| crystal | space group | system | method | remark | result |
|---|---|---|---|---|---|
| electron-impact fragmentation of SnCl(NH2)3 gas into the positive ion SnCl(NH2)2⁺ and the negative ion NH2⁻ | - | - | PBE0-D3(BJ)//ωB97X-D3(BJ) | not checked against measurements | minimum energy thermochemically required for the reaction at 0 K 9.72 eV |
| H/Si0.5Ge0.5(100)-(2×1) (two H per dimer, one on each atom) | - | reaction AsH3 → AsH2* + H* (opening one of the surface's Si-Ge bonds), A = 1.22 nm² per cell | HSE06-D3(BJ)//r²SCAN+rVV10 | not checked against measurements; one random arrangement of the alloy | ΔE, separated reactants → adsorbed products -0.56 eV |
| F-loss channel forming XeF3⁻ in DEA to gaseous XeF4 | - | - | PBE0-D3(BJ)//ωB97X-D3(BJ) | not checked against measurements | minimum energy thermochemically required for the reaction at 0 K -1.85 eV |
| tetragonal (P42/nmc) ZrO2 doped with 3.12 at.% Si (cation basis) | - | no applied stress, one SQS realization with cell contents Zr31SiO64 | HSE06 on r²SCAN+rVV10 geometries | not checked against measurements | calculated energy band gap (counting any defect levels) 5.71 eV |
| vacancy-compensated Co-doped Pca2₁ Hf0.5Zr0.5O2, Co on 9.38% of cation sites and vacancies on 4.69% of O sites | - | no applied stress, one SQS realization with cell contents Zr15Hf14Co3O61 | r²SCAN+rVV10 | - | effective coordination number around Co 5.2; mean bond length of cobalt atoms 2.097 Å; effective coordination number around Hf 6.4; mean bond length of hafnium atoms 2.115 Å; effective coordination number around Zr 6.6; mean bond length of zirconium atoms 2.138 Å |
| alpha-Al2O3 | R-3c, No. 167 | - | PBEsol (partly with r²SCAN force constants) + 3- and 4-phonon and isotope scattering | not checked against measurements | mean inverse phonon lifetime at 2 THz and 300 K 39 ns⁻¹; mean inverse phonon lifetime at 3 THz and 300 K 84 ns⁻¹; mean inverse phonon lifetime at 4 THz and 300 K 140 ns⁻¹; mean inverse phonon lifetime at 6 THz and 300 K 280 ns⁻¹; mean inverse phonon lifetime at 8 THz and 300 K 360 ns⁻¹; mean inverse phonon lifetime at 12 THz and 300 K 380 ns⁻¹ |
| monoclinic HfO2 | - | H_i center, charge 0, spin 1/2, about C1 symmetry, nucleus: O with 1 H at 1.80 Å and 3 Hf at 2.07 to 2.15 Å, 1.8 Å from the atom with the most spin | DD-PBE0 on HSE06 geometries | this charge is never the stable one | isotropic ¹⁷O HFCC -73.3 MHz; ¹⁷O anisotropic HFCC A_aniso (A∥ = A_iso + 2A_aniso) -23.2 MHz; CQ(¹⁷O) 1.19 MHz; Voronoi atomic spin population ρ 0.139 electrons |
| [Sr(H2PO4)(H2O)7]+ in water | - | square antiprismatic, singlet, ligand bound by 1 phosphoryl O, protonated at phosphoryl O ×2; ligand, in any protonation state: phosphate | B3LYP-D4/C-PCM with no outer waters | - | bond length from Sr to the ligand's phosphoryl O 2.537 Å; shortest Sr–OH2 bond length 2.615 Å; longest Sr–OH2 bond length 2.717 Å |
| electron-induced loss of a singly charged fluorine cation from gas-phase SnF2 leaving neutral SnF and 2 free electrons | - | - | ωB97M-V//ωB97X-D3(BJ) | not checked against measurements | minimum energy thermochemically required for the reaction at 0 K 22.64 eV |
| clean (100)-oriented TiN surface | - | Cl atom (bonded to Ti of the surface) of the adsorbed product of the step HfCl4 → HfCl3* + Cl*, θ = 0.86 nm⁻² | RPBE ΔSCF on r²SCAN+rVV10 geometries | not checked against measurements; the program warned about the relaxation's electronic state; the product may have lower forms | ΔBE(Cl 2p3/2) vs. Cl bonded to Hf in HfCl4(g) (adsorbate-free surface work function Φ added) -5.35 eV |
| the gas-phase reaction MoOCl4 + H2 → Mo(O)HCl3 + HCl | - | - | r²SCAN-D4//PBE0-D3(BJ) | not checked against measurements | ΔH^‡ at 298 K for one step, referenced to isolated reactants 128.5 kJ mol⁻¹ |
| reaction CHCHC(CC)CHCHCC* + O* → CCHC(CC)CHCHCC* + OH* on the Ru(0001) surface | - | - | r²SCAN+rVV10//rev-vdW-DF2 | not checked against measurements | ΔEr (each adsorbed species calculated separately) 0.42 eV |
| OH⁻-mediated Si–O bond scission in the SiO2 model cluster Si(OH)2F-OSi(OH)3 in water | - | 6 additional explicit water molecules, 1 M etchant, associative mechanism | LC-ωPBE-D3(BJ)/SMD//B3LYP-D4 | this method missed its lab check; the change with temperature is unreliable | per-bond log10 TST rate (rate in s⁻¹) for 1 M etchant at T = 80 °C 6.2 |
| vacancy-compensated Ni-doped Pca2₁ ZrO2, Ni on 6.25% of cation sites and vacancies on 3.12% of O sites | - | 0 GPa, one Zr30Ni2O62 quasirandom supercell, spatially uniform +P to −P switching, cross-plane oxygen motion through Pbcm | r²SCAN | not checked against measurements | ΔEsw (switching barrier) 150.8 meV per formula unit; ΔE between final and initial polarization states, E_final − E_initial, with dopants kept on their original sites 28.1 meV per formula unit; spontaneous polarisation along c, taken as half the switched charge 71.3 μC/cm2 |
| a-In-Zn-O (cation ratio In:Zn = 1:3) | - | O atom (neighbours In at 2.16 Å (which has 6 O), In at 2.16 Å (6 O), In at 2.18 Å (5 O), In at 2.32 Å (6 O)), defect-free, melt-quenched sample 1, broadened by 1 eV, energy scale aligned to the experimental peak of ZnO | r²SCAN with a full core hole | not checked against measurements; a learned potential made the glass | O K-edge absorption cross section at the 1st of 3 peaks 0.97 Mb; σ_peak (O K-edge, 2nd of 3 peaks) 0.78 Mb; O K-edge XAS peak height (absolute cross section, 3rd of 3 peaks) 0.38 Mb |
| α-As2Se3 | - | Si_Se center, occupying the 4e lattice site, which has 2 arsenic nearest neighbours at 2.43 Å on average, with atoms exchanged with the pure elemental phases | HSE06 | not checked against measurements | defect formation energy at mid-gap 1.91 eV; lowest-formation-energy charge state at midgap 0.00 e; E_form at the VBM (q = +2) 0.26 eV; E_form at the VBM (q = +1) 1.08 eV; E_form at the VBM (q = 0) 1.91 eV; E_form at the VBM (q = -1) 3.14 eV |
| H-passivated Si0.75Ge0.25(001)-2×1, except at the reaction site, pseudomorphic to Si with −1.0% in-plane strain | - | reaction SiHCl3(g) → SiHCl2* + Cl* (dissociative adsorption) at the two atoms of one dimer (bare Si and bare Si), A = 2.36 nm² per surface cell | transition-state theory on r²SCAN+rVV10 | this method missed its lab check on barriers; one random arrangement of the alloy | decadic logarithm of the rate per available site in 1/s, from the gas phase over the barrier, at 1 Torr and 400 °C 1.6; decadic logarithm of the rate per available site in 1/s, from the gas phase over the barrier, at 1 Torr and 600 °C 1.6; decadic logarithm of the rate per available site in 1/s, from the gas phase over the barrier, at 1 Torr and 800 °C 1.6; decadic logarithm of the rate per available site in 1/s, from the gas phase over the barrier, at 1 Torr and 1000 °C 1.7; log10[k(400 °C)/s⁻¹], starting from the adsorbed state 10.4; log10[k(600 °C)/s⁻¹], starting from the adsorbed state 10.7 |
| a-Ga-Zn-O (cation ratio Ga:Zn = 1:5) | - | Zn atom (bonded to 4 O; 3.85 Å from the defect) at an O vacancy holding one H (charge +1; as H on metal; the missing O was bonded to 4 Zn; nearest metals Zn at 1.7 Å, Zn at 2.1 Å, Zn at 2.7 Å, Zn at 2.7 Å and Ga at 3.2 Å) | LAK on r²SCAN geometries | such values missed their lab check; a learned potential made the glass; the sign means little, as η is near 1 | ⁶⁷Zn quadrupole coupling constant (C_Q) 13.7 MHz |
| vacancy-compensated Mg-doped Pca2₁ ZrO2, Mg on 3.12% of cation sites and vacancies on 1.56% of O sites | - | +1% biaxial strain relative to the polar phase's (111) plane, lowest-energy orientation for this phase, one Zr31MgO63 SQS cell | r²SCAN+rVV10 | - | effective coordination number around Mg 5.4; mean bond length of magnesium atoms 2.113 Å; effective coordination number around Zr 6.6; mean bond length of zirconium atoms 2.148 Å; effective coordination number around O 3.4; mean bond length of oxygen atoms 2.147 Å |
| bare Mo(110) | - | O atom (bonded to 3 Mo of the surface) of the adsorbed product of the step OMe* → O* + CH3* (earlier: OMe is adsorbed alone), coverage 0.89 per nm² | r²SCAN ΔSCF on r²SCAN+rVV10 geometries | not checked against measurements; the product may have lower forms | core-level O 1s binding-energy shift (relative to O bonded to H and C in gaseous MeOH, after adding the adsorbate-free surface's work function) -4.20 eV; initial-state part of the O 1s shift (relative to O bonded to H and C in gaseous MeOH, after adding the adsorbate-free surface's work function) 1.19 eV; final-state (screening) part of the O 1s shift (relative to O bonded to H and C in gaseous MeOH, after adding the adsorbate-free surface's work function) -5.39 eV |
| HfCl4 on hydroxylated SrO-terminated tetragonal SrTiO3(001) with 3.3 μ2-OH (Sr–OH–Sr) and 3.3 lattice OH per nm² | - | not dissociated, surface concentration 0.83E14 cm-2 | r²SCAN+rVV10 | the real surface's reconstruction is left out; the surface is metastable, as it has a lower form; a bond of the surface opens | net QTAIM charge of the adsorbate -0.36 e; ΔE_vac on adsorption 2.39 eV |
| W in place of one Si atom 0.6 Å below the Ni-terminated δ-Ni2Si(100) surface | - | axes b < a < c | rev-vdW-DF2 | this method missed its lab check on pure metals; reference state: metastable, as a structure with a displaced host atom lies lower | segregation energy relative to the equivalent site 3.5 Å below the surface (negative if this site is favored) -0.07 eV |
| diamond cubic Si | Fd-3m, No. 227 | C_i–F_i, ground-state configuration in each charge state | DD-r²SCAN | - | V_rel (q = 0) 15.9 Å3; minimum dE_f/dε over defect orientations for biaxial tensile strain in the (001) plane, charge state 0 -199 meV/%; max. slope of formation energy vs. (001) biaxial tensile strain across orientational variants of the defect, charge 0 26 meV/%; dE_f/dε for uniaxial stress ∥ [110] (ε > 0 in tension, q = 0, min. over orientations) -118 meV/%; strain derivative of the defect formation energy for uniaxial stress along [110] (tensile strain positive), charge state 0, maximum over defect orientations 54 meV/% |
| vacancy-compensated Gd-doped Pca2₁ Hf0.5Zr0.5O2, Gd on 6.25% of cation sites and vacancies on 1.56% of O sites | - | (001)-oriented film at -1% epitaxial strain, biaxial, one Hf15Zr15Gd2O63 special quasirandom structure, uniform switching through the t-phase | PBEsol | the same calculation in r2SCAN+rVV10 missed its lab check; real films switch at far lower fields | intrinsic coercive field from the maximum slope of the switching path, forward 10.4 MV/cm; intrinsic coercive field from the maximum slope of the switching path, backward 6.4 MV/cm |
| IrAl | Pm-3m, No. 221 | freestanding 0.96-nm-diameter nanowire oriented along the [100] direction, 16 atoms/cell, cell formula Al8Ir8, 300 K, I ∥ wire axis, site-projected within atomic spheres | r²SCAN | - | fraction of the ballistic conductance carried by undercoordinated atoms 79.0 % |
| isolated MgO(210) slab of 16 cation planes built from the B1 (Fm-3m) phase | - | 2×1 supercell, 4 H2O adsorbed on each surface per 39 Å² cell | LDA on r²SCAN+rVV10 geometries | the same calculation in r2SCAN+rVV10 missed its lab check | E_surf (mean of both faces, relative to the crystal and free H2O at 0 K) -1.00 J m-2; total-energy change on adsorption per H2O added to the pristine slab (negative if stabilizing) -1.798 eV |
| NaCl-type GaN with beryllium substituting for 12.5% of the cations and charge-balancing vacancies at 4.17% of the nitrogen positions | - | no applied stress, one SQS realization with cell contents Ga42Be6N46 | r²SCAN+rVV10 | not checked against measurements | a-axis lattice constant 4.217 Å |
| monoclinic ZrO2 | P21/c, No. 14 | As_O center, charge 0, spin 1/2, on the O site with 3 Zr at a mean 2.09 Å, about C1 symmetry, nucleus: O with 4 Zr at 2.10 to 2.35 Å, 2.88 Å from the atom with the most spin | r²SCAN on HSE06 geometries | this charge is never the stable one | CQ(¹⁷O) -1.09 MHz; Voronoi atomic spin population ρ 0.017 electrons |
| adsorbed OH on the Ni/Si-terminated (111) surface of NiSi | - | in-plane cell area 1.16 nm² | rev-vdW-DF2 | not checked against measurements; the surface itself rearranges | E_form per adsorbate (mean, 12.1 nm⁻², reference states H2O(g), H2(g)) -0.99 eV |
| Al | Fm-3m, No. 225 | hop of a single Mo impurity into an adjacent Al vacancy, jump vector (0, 0.5, 0.5) in fractional coordinates, jump length 2.83 Å | r²SCAN | not checked against measurements | migration barrier 2.11 eV |
| aqueous half-reaction [Co(C2H4NO2)(H2O)4]²⁺ + e⁻ ⇌ [Co(C2H4NO2)(H2O)4]⁺ | - | ligand, in any protonation state: glycinate | PBE0-D3(BJ)/SMD//B3LYP-D4 with no outer waters and a literature proton hydration energy | the same calculation in ωB97M-V/SMD missed its lab check; the method's mean absolute error on like measurements is 0.38 V | standard-state reduction potential referenced to SHE 1.85 V |
| electron-induced dipolar dissociation of gaseous MoOClI into O⁻ and MoClI⁺ | - | - | B2GP-PLYP-D3(BJ)//ωB97X-D3(BJ) | not checked against measurements | minimum energy thermochemically required for the reaction at 0 K 13.74 eV |